Computed values

SnBr2 (tin(II) bromide) (space group Pnma, no. 62) was studied in vdW-DF-cx, where its net magnetic moment equals 0.00 μB per atom.

Within HSE, PtCs3H (space group Pm-3m, no. 221) is found to have a calculated least direct gap of 1.88 eV.

Within r2SCAN+U with independent particles and HSE06's gap, at 589 nm, NbFeLi3O5 (space group Cm, no. 8) (gap: HSE06, wavelength: 589, thickness: 500) is found to have a refractive index at 589 nm, if that lies below the direct gap of 2.20 and a birefringence at 589 nm, if that lies below the direct gap of 0.144.

CrB-type scandium monosilicide was studied in GGA-PBE, where its net magnetic moment equals 0.00 μB per atom.

Within r2SCAN+U, Fe2CuLiF8 (space group P-1, no. 2) is found to have a net magnetic moment of 0.00 μB per atom.

RhCeGe2 (space group Cmcm, no. 63) was studied in GGA-PBE, where its volume equals 20.1 Å³ per atom.

TaSr2SbO6 (space group I4/m, no. 87) was studied in r²SCAN, where its volume equals 14.4 Å³ per atom.

Within GGA-PBE, Zn4KP3 (space group R-3m, no. 166) is found to have a formation energy of -0.33 eV per atom.